Calculated properties

We ran hybrid DFT (HSE06) on a Hg substitutional in cubic carbon (C) [Fd3̄m] (charge 0, spin 1, about C2v symmetry, nucleus: C with 3 C at 1.47 to 1.51 Å and 1 Hg at 1.91 Å, 3.14 Å from the atom with the most spin, mean of 2 alike) and found that its isotropic ¹³C hyperfine coupling constant is 5.81 MHz, its dipolar ¹³C hyperfine coupling constant T (A∥ = a_iso + 2T) is 7.98 MHz, its atomic spin population (Voronoi partitioning) is 0.135 electrons, its N_s↑ − N_s↓ in the atom's PAW sphere is 0.004 electrons and its p contribution to the site's PAW-sphere spin magnetisation is 0.088 electrons.